Computed values

We ran MACE-MPA-0 (machine-learned potential) on Zr3Co2Cu3 (P-62m) and found that its elastic constant C44 is 52.75 GPa, its Poisson's ratio (Hill average) is 0.336, its longitudinal speed of sound in a polycrystal is 5.140 km/s, its transverse speed of sound in a polycrystal is 2.553 km/s and its elastic Debye temperature is 338.7 K.
We ran TASK on O_{P} (next to 3 Hf and 3 Ti) in Hf3TiBi2P2 (No. 156) (12.5% O doping) and found that its density of states within about 0.4 eV of the Fermi level is 0.328 states/eV per atom.
When LaRhPdGa2 (No. 129) is calculated with r²SCAN, the computed band gap is 0.00 eV.
When CaLaAgTe3(010) surface (No. 11) (film 6.5 angstroms in thickness) is calculated with TASK, the ionization energy is 4.55 eV.
When P substituting for O (next to 1 Ga and 2 Ta) in wolframite-type GaTaO4 (P2/c) (1 in 16) is calculated with HSE06, the lattice constant a is 4.628 Å, the lattice constant b is 5.757 Å, the lattice constant c is 5.095 Å, the mean distance from the doped site to its 3 nearest neighbours is 2.140 Å and the change in volume per atom is 6.415 %.
We ran PBEsol on Fe5Pt3PdNi (No. 99) and found that its computed band gap is 0.00 eV.
When Na5GaGe2(001) surface (No. 11) (film 8.1 angstroms in thickness) is calculated with WC (remark: doubtful: it includes the strain energy of another functional's geometry), the surface energy is 0.32 J/m2.
When As_{Sn} (10-fold site) in Pd2AgSn4 (No. 166) (1/16 substitution) is calculated with PBEsol, the density of states within about 0.4 eV of the Fermi level is 0.383 states/eV per atom.
When a two-dimensional crystal of HfSSe (No. 12) (1L) is calculated with rVV10, the mean electron effective mass is 0.34 m_e.
When VRhNi2 (P4/mmm) is calculated with LDA, the density of states within about 0.4 eV of the Fermi level is 1.118 states/eV per atom.
We ran r²SCAN+SOC on Sr_{Ba} in Ba2CuN2 (No. 139) (1/10 substitution) and found that its substitution energy is -0.13 eV.
When Sc4Au3Sn (No. 166) is calculated with PET-MAD-S 1.6 (machine-learned potential), the lowest optical phonon at the zone centre (negative if imaginary) is 29.59 cm⁻¹.
When Y2ZnAl (No. 38) is calculated with r²SCAN, the lattice constant a is 4.401 Å, the lattice constant b is 3.826 Å and the lattice constant c is 11.47 Å.
We ran MACE-MPA-0 (machine-learned potential) on MgCoB (No. 129) and found that its shear modulus (Hill average) is 66.77 GPa, its Young's modulus (Hill average) is 159.4 GPa, its elastic constant C11 is 173.8 GPa, its elastic constant C12 is 34.03 GPa, its elastic constant C13 is 57.55 GPa and its elastic constant C33 is 136.1 GPa.
When Ba2YSnO6 (No. 225) is calculated with HSE06, the Poisson's ratio (Hill average) is 0.296.
When Ca6S2OCl6 (No. 162) is calculated with HSE06+D3, the density is 2.390 g/cm³, the mean distance to the nearest neighbour is 2.672 Å, the lattice constant a is 6.857 Å, the lattice constant c is 9.099 Å, the mean distance from S to its 6 nearest neighbours is 2.812 Å and the mean distance from O to its 6 nearest neighbours is 2.626 Å.
When Zr_{Al}^{0} in ZrAgAl (No. 157) (supercell of 27 atoms) is calculated with HSE06, the density of states within about 0.4 eV of the Fermi level is 0.530 states/eV per atom.
We ran HSE06 on a neutral Ag-on-Ba antisite in BaAg2GeS4 (I222) (32-atom cell) and found that its computed widest gap near the Fermi level is 1.605 eV and its computed gap between filled and empty levels is 0.000 eV. In the lab, undoped BaAg2GeS4 (tetragonal, I-42m) shows a band gap of 2.02 eV.
We ran r²SCAN on the (110) surface of Zr3GeO (Cmcm) (10.1 Å film) and found that its mean distance to the nearest neighbour is 2.340 Å, its distance between the film's outermost nuclei is 8.927 Å and its shortest distance between two atoms is 2.194 Å.
We ran HSE06 on Ta substituting for Ti (site 1 of 3) in Ti5Ge (C2/m) (1 in 30) and found that its density of states within about 0.4 eV of the Fermi level is 0.681 states/eV per atom.
When Sn2Si5C4Ge3 (Cm) is calculated with rev-vdW-DF2, the density of states within about 0.4 eV of the Fermi level is 0.156 states/eV per atom.
When H_{i}^{0} in Na2LiIrCl6 (No. 146) (supercell of 40 atoms) is calculated with HSEsol, the computed widest gap near the Fermi level is 1.893 eV, the computed gap between filled and empty levels is 1.735 eV, the net spin moment of the cell is 1 μB and the largest spin moment on one atom is 0.619 μB.
When Pd substituting for Cu in LaCuO3 (Imma) (1 in 8) is calculated with HSE06 (remark: doubtful: the cells may differ in a second way, such as a distortion that only some of them made, so their differences needn't come from the stated change), the density of states within about 0.4 eV of the Fermi level is 0.067 states/eV per atom.
When La2AgP2O(110) surface (No. 12) (film 12.1 angstroms in thickness) is calculated with HISS+SOC, the computed smallest direct gap is 1.331 eV.
We ran BEEF-vdW on Mg2Cd3Se2Te3(010) surface (No. 8) (film 6.7 angstroms in thickness) and found that its electron affinity is 3.92 eV.
We ran PET-OMat-S (machine-learned potential) on Hf_{Zr}^{0} in Hf3ZrSb2As2 (No. 156) (32-atom cell, chemical potentials of the pure elements) and found that its formation energy is 0.41 eV.
We ran r²SCAN+rVV10 on FePtCu2 (No. 119) and found that its density of states within about 0.4 eV of the Fermi level is 0.557 states/eV per atom, its spin polarisation near the Fermi level is -55.57 % and its largest spin moment on one atom is 3.345 μB.
When Se_{Sb} in NaBeSb (No. 194) (1/8 substitution) is calculated with LAK (remark: doubtful: it includes the strain energy of another functional's geometry), the substitution energy is -0.12 eV.
We ran MACE-MPA-0 (machine-learned potential) on Ti2Ni3 (No. 63) and found that its formation energy is -0.40 eV/atom.
When Br_{i}^{0} in RuBr3 (No. 193) (in the ruthenium-rich limit, using a cell of 24 atoms) is calculated with rVV10, the formation energy is 2.22 eV.
When Si_{Ga} (site 7 of 7) in Ga7P4As3 (No. 8) (1/14 substitution) is calculated with r²SCAN (remark: doubtful), the substitution energy is 1.65 eV.
We ran r²SCAN on Y_{Sn}^{0} in YPd5Sn (No. 123) (supercell of 28 atoms) and found that its mean outward shift of the defect site's first shell of neighbours is 0.071 Å and its largest shift of a host atom is 0.075 Å.